1. Fe2Al5 [P63/mmc]: DFT (r2SCAN) Fe 3d projected DOS at the Fermi level (states/eV per Fe atom) 0.22, Al 3p projected DOS at the Fermi level (states/eV per Al atom) 0.026
2. Ba2CuMgFe2F14 [C2/c, No. 15]: r2SCAN+U Cu atomic magnetic moment μ(Cu) -0.80 μB, Fe atomic magnetic moment μ(Fe) 4.06 μB
3. Ca2NiPt3Sn4 [P-4m2, No. 115]: DFT (r2SCAN) formation energy -0.69 eV per atom
4. AgZn2Al [R-3m, No. 166]: DFT (r2SCAN) electronic DOS at the Fermi energy 0.26 per eV per atom